According to r2SCAN+rVV10, the band of the rock of CH3 bonded to Si (mixed with the antisymmetric Si-C stretch of CH3 bonded to Si; the 2nd highest in wavenumber of 3 such; 2 modes per cell) at the reacting site after the step Si-H* + SiMe3(NMe2) → Si-SiMe3* + HNMe2 on (0001)-oriented SiC (4H polytype) with one hydrogen atom bonded to each uppermost silicon atom (simulation cell of 1.0 nm²) (remark: not checked against measurements; the product may have lower forms) has an absolute IR intensity A per cell (E-field perpendicular to the surface) of 0.0 km/mol.

According to HSE06, zinc on the tin site complexed with interstitial hydrogen (Zn_Sn–H_i) in rutile tin dioxide (space group P42/mnm, #136) (energetically preferred configuration in each charge state) (remark: not checked against measurements) has an acceptor level (0/-) above E_v of 0.98 eV, a dε(0/-1)/dP, referenced to the VBM of -4 meV/GPa and a d(E_C − E_T)/dp, 0/-1 level of 59 meV/GPa.

At the HSE06 on r2SCAN geometries level, a Zn atom (bonded to 4 O; 3.74 Å from the defect) at an O vacancy with one H 3.9 Å away (charge -1; as H on metal; the missing O was bonded to 1 Ga and 3 Zn; the metals nearest to the vacant site are Zn at 1.5 Å, Zn at 1.6 Å, Zn at 1.8 Å, Zn at 2.0 Å and Zn at 3.3 Å) in amorphous Ga-Zn oxide (Ga:Zn = 1:2) (remark: such values missed their lab check; a learned potential made the glass; metals trap two of the electrons, and in HSE06 such forms are almost never as stable as charge +1) shows a ⁶⁷Zn quadrupolar coupling constant C_Q of -21.7 MHz.

At the r2SCAN+rVV10 level, a capacitor stack at 0 V (film: wurtzite ZnO (0001), both electrodes: N-terminated MoN (0001)) (8-cation-plane slab, MoN of NiAs type strained in plane to fit the ferroelectric, abrupt interfaces, no domain walls, counting from the interface where P points into the film) (remark: not checked against measurements; an electrode reconstructed) shows an avg. cation Bader charge, cation plane no. 7 of 1.27 e and an avg. cation Bader charge, cation plane no. 8 of 1.29 e.

At the transition-state theory on r2SCAN+rVV10 level, the reaction Ge-Ge + H2O → Ge-OH + H-Ge of one molecule with one Ge-Ge bond in GeSe with an amorphous structure (one typical site, d(Ge–Ge) = 2.56 Å, attacked Ge bound to 1 Se + 2 Ge, leaving Ge to 1 Se + 3 Ge, ∠(attacked–leaving–neighbor) = 98°, 128°, 132°) (remark: not checked against measurements; a learned potential made the glass; other bonds change too; the attacked bond doesn't fully break; includes a lasting rearrangement of the glass; no tunnelling or back reaction) shows a log10 of the reaction rate per bond in s⁻¹ at 400 °C, in equilibrium with the gas at 1 bar of -6.4 and a log10 of the reaction rate per bond in s⁻¹ at 900 °C, in equilibrium with the gas at 1 bar of -1.3.

According to ωB97M-V/SMD//B3LYP-D4, hydrolysis of the Si–O bond in the SiO2 cluster model SiF3-OSiH3 by H2O in aqueous solution (model with 2 extra explicit waters, reacting associatively in pure water) (remark: this method missed its lab check) has a Gibbs free energy of the reactant complex relative to the separated reactants at 25 °C of 20.0 kJ/mol, a G_rel of the 1st intermediate (adduct, T = 25 °C, referenced to separated reactants) of 8.3 kJ/mol, a relative Gibbs energy of TS2 (hydrogen transfer, 25 °C, separated reactants as zero) of 30.1 kJ/mol, a ΔG(separated reactants → adduct Int2) at 25 °C of 16.1 kJ/mol, a free energy of the H-transfer transition state TS3 relative to the isolated reactants at 25 °C of 27.7 kJ/mol and a Gibbs free energy change for forming the third intermediate (adduct) from the isolated reactants at 25 °C of 27.1 kJ/mol.

At the HSE06 level, a single Nb atom adsorbed on a suspended 2H-WS2 monolayer (remark: the same atoms are lower as another defect; such values missed their lab check) shows a donor level (+/0) above E_v of 1.25 eV, a donor level (+/0) below E_c of 1.11 eV, a Fermi-level position of the +1/0 charge-state transition, with the vacuum level as zero of -4.87 eV, an acceptor level (0/-) above E_v of 2.64 eV, an acceptor level (0/-) below E_c of -0.28 eV and a Fermi-level position of the 0/-1 charge-state transition, with the vacuum level as zero of -3.48 eV.

At the r2SCAN level, Ge migration by the vacancy mechanism in PtAl2 (space group Fm-3m) (on Al's site, paired with a vacancy of Al) (remark: not checked against measurements) shows a solute–vacancy binding energy (positive = attractive) of 0.19 eV.

At the r2SCAN with half a core hole level, an O atom (neighbours Ga at 1.85 Å (which has 4 O), Ga at 1.89 Å (4 O), Ga at 1.96 Å (5 O)) in amorphous In-Ga oxide (In:Ga = 1:2) (defect-free, quenched sample 2, 1 eV broadening, energy scale calibrated to ZnO's measured peak) (remark: not checked against measurements; a learned potential made the glass) shows an O K-edge absorption intensity at the top of peak 1 of 3 (as a cross section) of 0.99 Mb, an O K-edge XAS peak cross-section (peak 2 of 3) of 1.05 Mb and an O K-edge NEXAFS cross section at the 3rd of 3 maxima of 1.04 Mb.

According to r2SCAN, Zn_i at the core of the undissociated screw dislocation in gallium arsenide (GaAs) (space group F-43m, #216) (Burgers vector 1/2⟨110⟩, line along ⟨110⟩, core structure: glide set, reconstructed with a double period, one defect per 16.0 Å of line) (remark: this method missed its lab check in Si) has an E_b to the dislocation (E_b > 0 attractive), E_F − E_VBM = 0.14 eV of 1.53 eV and an E_b to the dislocation (E_b > 0 attractive), E_F − E_VBM = 0.79 eV of 2.35 eV.

At the HSE06 on r2SCAN geometries level, an In atom (bonded to 5 O at 2.01 to 2.35 Å) in amorphous indium gallium zinc oxide with an atomic ratio of In:Ga:Zn = 3:2:1 (quenched, defect-free, sample ID 8) (remark: such values missed their lab check, which had only other elements; a learned potential made the glass) shows a ¹¹⁵In nuclear quadrupole coupling constant (C_Q) of -318 MHz.

According to PBEsol ΔSCF on r2SCAN geometries, gallium on the titanium site complexed with an oxygen vacancy defect (GaTi–VO) in rutile titanium dioxide (charge +1, atom: O with 1 Ga at 1.89 Å and 2 Ti at 1.90 to 2.05 Å, 1.9 Å from the defect) (remark: such values missed their lab check) has an O 1s XPS chemical shift relative to the defect-free host of 0.28 eV.

At the rev-vdW-DF2 level, the band of the O-H stretch of weakly hydrogen-bonded OH bonded to Si (2 modes per cell) at the reacting site after the step O-HfCl3* + O → O-HfOCl2* + Cl (earlier: HfCl4 binds at O-H and loses Cl as HCl) on α-cristobalite SiO2(101) surface with 4.9 single silanol groups per nm² (simulation cell of 1.6 nm²) (remark: the product may have lower forms) shows an average length of the bonds undergoing the stretching vibration of 0.976 Å.

At the PBEsol on HSE06 geometries level, hafnium on the zirconium site complexed with nitrogen on the oxygen site (HfZr–NO) in monoclinic zirconia (charge state +2, total spin 1/2, O site with CN = 3 (avg. O–Zr 2.09 Å), point group ≈ C1) shows a total spin population on the Hf atoms of 0.00 electrons, a total spin population on the N atoms of 0.70 electrons, a total spin population on the O atoms of 0.28 electrons and a total spin population on the Zr atoms of 0.03 electrons.

At the HSE06 level, oxygen interstitial close to the amorphous HfO2/amorphous Al2O3 interface (1.5 Å from interface 1 in a-Al2O3, bonded to 2 O for q = +2 and to 2 Al + 1 Hf for q = -2) (remark: one site in one model; a metastable level; the glass itself may hold the carrier; this method missed its lab check; includes rebonding) shows an unrelaxed trap level (+2 → +1, initial-state geometry) above the valence band top of amorphous HfO2 of 5.48 eV, a lattice relaxation energy following the vertical +2 → +1 transition of 5.38 eV and a ΔQ = (Σ m_i ΔR_i²)^½ between charge states +2 and +1 of 6.0 amu^½ Å.

At the LAK on r2SCAN geometries level, an In atom (with a share of the trapped electrons; neighbours O at 2.16, 2.21, 2.23 and 2.26 Å; nearest metal Zn at 2.63 Å; 2.59 Å from the defect) at interstitial H (charge -1; as a hydroxyl; nearest metals Zn at 2.4 Å, Zn at 2.4 Å, Zn at 2.4 Å, Zn at 2.4 Å and In at 2.5 Å) in amorphous In-Zn oxide (In:Zn = 1:2) (remark: such values missed their lab check, which had only other elements; a learned potential made the glass; it may ionize in a larger cell; metals trap two of the electrons, and in HSE06 such forms are almost never as stable as charge +1) shows a ¹¹⁵In nuclear quadrupole coupling constant (C_Q) of -345 MHz and an asymmetry η_Q of the quadrupole coupling tensor of 0.47.

According to ωB97M-V/SMD//B3LYP-D4, H3O⁺-mediated Si–N bond hydrolysis in SiF3–N(CH3)SiH3 (SiCN cluster model) in aqueous solution (extra explicit waters: 3, etchant: 1 M, mechanism: associative) (remark: this method missed its lab check) has a ΔE_elec of the product complex vs. separated reactants of -116.5 kJ/mol.

According to r2SCAN+rVV10, an SnS-type monolayer of PbSe (relaxed from a polar start) (remark: not checked against measurements; it has no polar well) has a shortest Pb–Se bond length for 5-coordinate Pb of 2.79 Å and a largest Pb–Se interatomic distance for Pb with 5 neighbours of 3.09 Å.

According to r2SCAN, Nb-doped cubic SrTiO3 (Pm-3m) with 12.5% of the Ti sites substituted (2.1×10²¹ cm⁻³) (neutral dopants arranged periodically, fixed undoped r2SCAN cell, without spin-orbit interaction) (remark: the same calculation in HSE06 missed its lab check; forms that distort the whole host were lower) has an E_F − E_V of 2.688 eV, an electron effective mass from the plasma frequency of 0.744 mₑ and a bare free-carrier plasmon energy of 1.97 eV.

According to HSE06, interstitial H in the SiO2/Ge(001) interface region (depth of 1.0 Å in amorphous SiO2 from interface 2, 1 O neighbor(s) in charge state +1, 1 O neighbor(s) in charge state -1) (remark: one site in one model; includes a wider rearrangement of the stack; the H stays a proton, with its electrons on the stack's own atoms; this method missed its lab check) has an effective U for charge state 0 of 0.13 eV.

According to r2SCAN on r2SCAN+rVV10 geometries, a Mo atom (bonded to 6 F, and to O of the surface) of intact adsorbed MoF6 on OH-terminated m-HfO2(001) (7.6 bridging OH nm⁻²) (adsorbate coverage of 0.95 per nm²) (remark: at best metastable, as a reacted form is lower) has a net Bader charge of the molybdenum atom in the ground state of 3.11 e.

At the RPBE//r2SCAN+rVV10 level, the reaction N2H4(g) + C2H5* → N2H3* + C2H6(g) (exchange with a surface group; the molecule's H atom bonds to the surface group's C atom, and the rest of the molecule stays on the surface) at a surface Ga atom on otherwise uncovered (11-20) surface of GaN (with an H-terminated N neighbour, 1.14 nm² supercell) (remark: not checked against measurements) shows an adsorption energy before reaction, E(adsorbed) − E(separated) of -1.04 eV, an E_rxn (separated products vs. separated reactants) of -0.32 eV, an overall reaction energy at the best site found, separated reactants to separated products of -0.98 eV, a reaction energy from separated reactants to adsorbed products, before desorption of -0.04 eV and an energy cost of desorbing the gaseous product from the surface of -0.28 eV.

At the PBEsol on r2SCAN geometries level, tantalum diffusing by the vacancy mechanism in zirconium diboride (ZrB2) (space group P6/mmm, #191) (Zr-substitutional, in a pair with V_Zr, rich limits at Δμ_i = 0 or zero vacancy formation energy, whichever is reached first, without other compounds) (remark: the same calculation in r2SCAN missed its lab check; may not be converged with the cell's size; diffusion in real samples may be far faster) shows an activation energy of diffusion with equilibrium vacancies, Zr-rich of 12.46 eV and an activation energy of diffusion with equilibrium vacancies, B-rich of 9.22 eV.

According to HSE06-D3(BJ)//r2SCAN+rVV10, the etch step (*Ge)2GeF2 + HCl(g) → (*Ge)GeClF2 + *GeH (HCl breaking the Ge-Ge back bond; once the site has reacted with 1 HF) on H-terminated Ge(111) (one H per surface Ge atom) (in-plane cell area of 1.25 nm²) (remark: its k-points omit Γ, so the gap may be too wide) has a calculated electronic gap of the starting thin slab model, counting surface states of 1.89 eV, a vacuum-aligned HOMO level of the starting slab of -5.38 eV, an E_LUMO − E_vac of the slab before reaction of -3.49 eV, a calculated electronic band gap of the thin slab in the transition structure, with surface states included of 1.47 eV and a calculated thin-slab band gap including surface states with the products adsorbed of 1.79 eV.